First-principles data

added Ir atom in a-MgSiO₃, charge state -1, ground-state site in each structural model, averaged over models by r²SCAN (remark: a learned potential made the glass) => q_Bader(Ir) -0.89 e, total magnetic moment 0.0 Bohr magnetons
interstitial Ir in low-density vitreous SiO₂, charge state +2, ground-state site in each structural model, averaged over models by r²SCAN (remark: the glass is a bond-switching model) => q_Bader(Ir) 1.08 e, total magnetic moment 1 Bohr magnetons
Ta₄N₅ in I4/m, interstitial Ir (Irᵢ) by r²SCAN => Ir Bader charge -0.10 e, magnetic moment on the Ir atom 0 Bohr magnetons, relaxation volume 10.0 Å³, minimum Ir-N distance 1.97 Å
ScAl in Pm-3m, Ir migration by the vacancy mechanism, on Sc's site, paired with a vacancy of Sc by r²SCAN => iridium Bader net charge in the minimum-energy state -4.09 e, m_Ir, lowest-energy state 0 Bohr magnetons, relaxation volume Ω_rel of the lowest-energy state -18.7 Å³, nearest iridium-aluminum separation in the lowest-energy state 2.59 Å, nearest iridium-scandium separation in the lowest-energy state 3.35 Å
adsorbate-free Ir(111), surface Ir atom (bonded to 9 Ir, and to Zr of the adsorbate; level with the adsorbate-free surface's top heavy atom; one of 2 alike) beside intact adsorbed Zr(NEtMe)4, at a coverage of 0.63/nm² by r²SCAN on r²SCAN+rVV10 geometries => Bader atomic charge q(Ir) in the electronic ground state -0.33 e, Bader charge on Ir in the core-hole state, including the charge of the hole -0.45 e
added Ir atom in a-Al₂O₃, charge q = +1, average of all cells by r²SCAN (remark: a learned potential made the glass) => Bader charge of iridium (Ir) at the saddle point of the diffusion hop 0.20 e, network deformation energy of the glass in the activated state of the diffusion hop 3.76 eV
RhAl in Pm-3m, Ir migration by the vacancy mechanism, starting from Ir on Al's site and a vacancy of Al, whose lowest pair has Ir moved to Rh's site by r²SCAN => Bader atomic charge of iridium in the transition-state configuration -0.68 e, m_Ir at the TS 0 Bohr magnetons, saddle-point relaxation volume 4.0 Å³, shortest Ir–Rh separation in the transition-state geometry 2.62 Å, shortest Ir–Al separation in the transition-state geometry 2.69 Å
NbN in P6̄m2, interstitial Ir (Irᵢ) by r²SCAN => Ir Bader charge -0.58 e, magnetic moment on the Ir atom 0 Bohr magnetons, relaxation volume 25.6 Å³, minimum Ir-N distance 1.92 Å, minimum Ir-Nb distance 2.33 Å